compound	space group	functional	result
CrAg8 intermetallic	#139	DFT (r2SCAN)	minimum Ag–Ag interatomic distance 2.89 Å; minimum Cr–Ag interatomic distance 2.89 Å
cesium strontium bismuth phosphide (Cs2Sr2BiP)	#99	r2SCAN+rVV10	principal component of the electric field gradient at the strontium site -5.43 ×10²¹ V/m²; EFG asymmetry parameter η at the Sr site 0.44; magnitude of CQ(Sr) 40.0 MHz; frequency of the uppermost Sr NQR line 6.56 MHz; principal component of the electric field gradient at the bismuth site 15.1 ×10²¹ V/m²; EFG asymmetry parameter η at the Bi site 0.00